CdGeBr6 [#148] by DFT-PBEsol (remark: doubtful) -> mean high-frequency relative permittivity 6.891, mean long-wavelength refractive index 2.625
NiAgCu3Al2 [#8] by DFT-r2SCAN -> D_calc 7.613 g/cm3, average nearest-neighbor distance 2.488 angstrom, unit-cell edge length a 9.248 angstrom, lattice parameter b 3.007 angstrom, c lattice constant 6.516 angstrom, conventional unit-cell parameter β 98.19 deg
NaLaHf2O6 [#146] by HSE12s (remark: without LO-TO splitting) -> ω_max(Γ) 834 cm⁻¹
Hf2GaP [#194] by DFT-PBEsol -> DOS within ~0.2 eV of EF 0.353 states/eV per atom, VRH shear modulus G 66.09 GPa, VRH-averaged elastic modulus E 168.9 GPa, single-crystal elastic constant C11 186.9 GPa, single-crystal elastic constant C12 92.73 GPa, single-crystal elastic constant C13 97.32 GPa
ordered Cd0.5Zn0.5S [#160], -2.4% axial strain in the [0001] direction by AM05 -> volume per atom 22 Å³/atom
SrIn2Se4 [#97], lattice fixed to that of CaIn2Se4 by WC -> computed VBM–CBM gap 1.5 eV
Cd2ZnTe3 [#36] by Stillinger-Weber (force field) -> volume per atom 32 Å³/atom
TiTe2 [#194] by DFT (LDA) -> DOS within ~0.2 eV of EF 0.794 states/eV per atom
CaMoN2 [#194] by DFT-r2SCAN -> D_calc 6.067 g/cm3, average nearest-neighbor distance 2.199 angstrom, unit-cell edge length a 3.019 angstrom, c lattice constant 11.37 angstrom, ⟨dNN⟩ (Ca site, 6-fold coordination) 2.362 angstrom
BaPdInSn2 [#107] by DFT-PBEsol -> volume per atom 26 Å³/atom
HfSn2S5Se [#156] by HSE06+D3(BJ) -> formation enthalpy -1.0 eV atom⁻¹
Al2PAsO8 [Cmmm], +3.6% shear strain between [001] and [100] by DD-r²SCANH -> computed smallest direct gap 5.716 eV
CsRbCaCl4 [#107], +2.4% (001) biaxial strain by DFT-PBEsol -> strain energy 5.017 meV/atom, ⟨σ∥⟩ (tension positive) 0.940 GPa
HgBe5S3Se3 [#156] by PET-OMat-S+D3(BJ) (machine-learned potential) -> min. optical phonon freq. at Γ (imag. as negative) 28.14 cm⁻¹
ScZnAlO4 [#160], +2.4% axial strain in the [0001] direction by DFT-PBEsol -> strain energy 4.088 meV/atom, uniaxial normal stress (compression negative) 5.375 GPa
ZrTiC [#59] by DFT-r2SCAN -> DOS within ~0.2 eV of EF 0.659 states/eV per atom, isotropically averaged Drude plasma energy 3.269 eV, product of resistivity and electron mean free path, averaged over directions 13.65 10⁻¹⁶ Ω m²
BaCaFe [P21/m] by PBEsol+DMFT -> computed VBM–CBM gap 0.0 eV
ordered In2Se1.5S1.5 [#8] by r²SCAN+D3(BJ) -> hole eff. mass (directional harmonic avg.) 0.790 m0, highest zone-center phonon frequency of the computed cell 298.5 cm⁻¹, formation energy referenced to the Cm phases of In2S3 and In2Se3 6.327 meV/atom
CsNaSeF6 [P312], +2% biaxial strain in the (0001) plane by DFT-r2SCAN -> volume per atom 21 Å³/atom
BaAl4 [#139] by DFT (LDA) -> volume per atom 22 Å³/atom
RbNaMgO2 [C2/c], +1.5% biaxial strain in the (001) plane by r²SCAN+D3(BJ) -> static dielectric constant 11
ordered Sn0.375Ge0.375Si0.25 [#156] by DFT-HSE06 -> min. optical phonon freq. at Γ (imag. as negative) 41.46 cm⁻¹
HfTaSi2 [#123] by OFR2 -> DOS within ~0.2 eV of EF 0.596 states/eV per atom, mean Fermi speed 5.354 10⁵ m/s
CsLi2Bi [#59] by DFT-PBEsol -> computed VBM–CBM gap 0.4 eV
YRh2Sn [#139] by DFT-HSE06 -> DOS within ~0.2 eV of EF 0.256 states/eV per atom, mean Fermi speed 7.922 10⁵ m/s, VRH shear modulus G 64.08 GPa, VRH-averaged elastic modulus E 168.4 GPa, single-crystal elastic constant C11 214.2 GPa, single-crystal elastic constant C12 115.2 GPa
Ca3Mg [P63/mmc] by PET-OMAD-S (machine-learned potential) -> bulk elastic modulus 20 GPa
Sc2HfS4 [Cmmm] by SevenNet-0 (machine-learned potential) -> VRH shear modulus G 30.08 GPa, VRH-averaged elastic modulus E 78.65 GPa, νH 0.307, longitudinal sound velocity vl (polycrystalline) 4.783 km s⁻¹, isotropic aggregate VS 2.522 km s⁻¹, Debye temperature from elastic constants 309.8 K
BaMgAg2Al [#119] by AM05 -> volume per atom 24 Å³/atom
CsCu3Se2 [P-3m1] by vdW-DF3-opt2 (remark: without LO-TO splitting) -> ω_max(Γ) 332 cm⁻¹
WPt [#51] by PET-OMat-S (machine-learned potential) (remark: without LO-TO splitting) -> ω_max(Γ) 183 cm⁻¹
L12 PtAu3 by DFT-HSE06 -> DOS within ~0.2 eV of EF 0.339 states/eV per atom, mean Fermi speed 9.075 10⁵ m/s
Sn3Hg2PbS6 [#162] by DFT-HSE06 -> bulk elastic modulus 38 GPa